Simulation summary

diamond cubic Si [Fd-3m], Zn on Si's site next to Zn on Si's site, charge -1, spin 1/2, about C2h symmetry, nucleus: Si with 4 Si at 2.34 to 2.36 Å, 2.34 Å from the atom with the most spin, mean of 4 alike / DD-PBE0 on HSE06 geometries (remark: probably depends on the cell's size; the isotropic part lacks core polarization) / isotropic hyperfine interaction with the ²⁹Si nucleus: 0.76 MHz / ²⁹Si dipolar hyperfine coupling T (A∥ = a<sub>iso</sub> + 2T): -2.30 MHz
4H-SiC [P6<sub>3</sub>mc], Si vacancy defect next to N on the C site, 4H polytype, charge -2, spin 1/2, on the hexagonal site of C and the quasi-cubic site of Si, about C1 symmetry, nucleus: Si with 4 C at 1.84 to 1.90 Å, 1.84 Å from the atom with the most spin / HSE (remark: the isotropic part lacks core polarization) / isotropic hyperfine interaction with the ²⁹Si nucleus: 31.3 MHz / ²⁹Si dipolar hyperfine coupling T (A∥ = a<sub>iso</sub> + 2T): 1.21 MHz
beta-Si<sub>3</sub>N<sub>4</sub>, Ge on the Si site, charge -1, spin 1/2, about Cs symmetry, nucleus: Si with 4 N at 1.70 to 1.75 Å, 3.15 Å from the atom with the most spin / PBEsol on HSE06 geometries (remark: this charge is never the stable one; the isotropic part lacks core polarization) / isotropic hyperfine interaction with the ²⁹Si nucleus: -24.8 MHz / ²⁹Si dipolar hyperfine coupling T (A∥ = a<sub>iso</sub> + 2T): -0.93 MHz
α-quartz SiO<sub>2</sub> [P3<sub>2</sub>21], Ge on the Si site next to C on the Si site, charge -1, spin 1/2, about C1 symmetry, nucleus: Si with 4 O at 1.58 to 1.63 Å, 3.25 Å from the atom with the most spin / PBEsol on HSE06 geometries (remark: this charge is never the stable one; the isotropic part lacks core polarization) / isotropic hyperfine interaction with the ²⁹Si nucleus: -35.8 MHz / ²⁹Si dipolar hyperfine coupling T (A∥ = a<sub>iso</sub> + 2T): -1.50 MHz